## Mg0.8Nb0.2O1.11N0.12 on gallium nitride
DFT (r2SCAN) results
remark: a learned potential made the glass
density ρ of the insulating film: 3.560 g/cc
insulator's high-frequency relative permittivity ε_∞: 3.523

## zirconia on silicon
DFT (r2SCAN) results
remark: a learned potential made the glass; this method failed its lab check
density ρ of the insulating film: 5.262 g/cc
insulator's high-frequency relative permittivity ε_∞: 4.525

## La0.9Hf0.1O1.55 on silicon
DFT (r2SCAN) results
remark: a learned potential made the glass; this method failed its lab check
density ρ of the insulating film: 6.406 g/cc
insulator's high-frequency relative permittivity ε_∞: 4.188

## BeMgO2 on gallium nitride
DFT (r2SCAN) results
remark: a learned potential made the glass
density ρ of the insulating film: 2.684 g/cc
insulator's high-frequency relative permittivity ε_∞: 2.739